{"compound": "orthorhombic B3AsP2", "space_group": "Cmc21, #36", "method": "r2SCAN", "mass density [g/cm3]": 3.81, "decomposition energy (negative if stable) [meV per atom]": 24, "cohesive energy (E_coh) [eV per atom]": 5.04}
{"compound": "Cu2NiSi", "space_group": "F-43m", "method": "r2SCAN", "G-modulus [GPa]": 37, "elastic modulus [GPa]": 105}
{"compound": "rhombohedral LiLaTe2", "space_group": "R-3m, #166", "method": "HSE06", "theoretical bandgap energy [eV]": 1.59}
{"compound": "Ge3SiO8", "space_group": "P3221", "system": "(20-21) surface", "method": "r2SCAN", "surface energy σ [J m-2]": 1.26}
{"compound": "triclinic MnCo7As23S", "space_group": "P1, #1", "method": "r2SCAN", "theoretical bandgap energy [eV]": 0.00}
{"compound": "NaO2", "space_group": "Pnnm", "method": "HSE06", "theoretical bandgap energy [eV]": 2.64}
{"compound": "Zn2FeRu(P2O7)2", "space_group": "P-1", "system": "(110) surface", "method": "RPBE", "remark": "relaxed again to a c axis 7% longer than its try's", "RPBE ΔE_ads(*H) [eV]": -0.32}
{"compound": "(11-1)-oriented monoclinic Ba2C3 surface", "space_group": "C2/m, #12", "method": "r2SCAN+rVV10", "surface energy σ [J m-2]": 0.68}
{"compound": "tetragonal Ti4TaC3N2", "space_group": "I4/mmm, #139", "method": "r2SCAN", "mass density [g/cm3]": 7.18, "decomposition energy (negative if stable) [meV per atom]": 19, "cohesive energy (E_coh) [eV per atom]": 7.25, "total DOS at the Fermi energy [per eV per atom]": 0.34}
{"compound": "Co4AgSb12", "space_group": "Im-3", "method": "r2SCAN", "net spin moment [Bohr magnetons per atom]": 0.00}
{"compound": "Zn2GeO4", "space_group": "R-3", "system": "(11-20) surface, on: cation", "method": "r2SCAN", "remark": "with the H2O and NH3 split", "adsorption energy difference (H2O minus NH3) at a metal or metalloid cation site [eV]": -0.03}
{"compound": "3R-NbS2", "space_group": "R3m", "method": "vdW-DF3-opt2", "mass density [g/cm3]": 4.55, "decomposition energy (negative if stable) [meV per atom]": 10, "total DOS at the Fermi energy [per eV per atom]": 0.94, "experiment": "density 4.4 g/cm³ (rhombohedral, 298 K)"}